DFT results

CaMg<sub>3</sub>CuSe<sub>5</sub> (Imm2, No. 44) by PET-MAD-S 1.6 (machine-learned potential) (remark: doubtful: the cell and its end members may not have kept one structure) -> Mg<sub>4</sub>CuSe<sub>5</sub>–Ca<sub>4</sub>CuSe<sub>5</sub> mixing energy (Immm endmembers as reference) 11.38 meV atom⁻¹
Ca<sub>3</sub>MgCuSe<sub>5</sub> (Imm2, No. 44) by DFT (PBEsol) (remark: doubtful: the cell and its end members may not have kept one structure) -> Mg<sub>4</sub>CuSe<sub>5</sub>–Ca<sub>4</sub>CuSe<sub>5</sub> mixing energy (Immm endmembers as reference) 27.04 meV atom⁻¹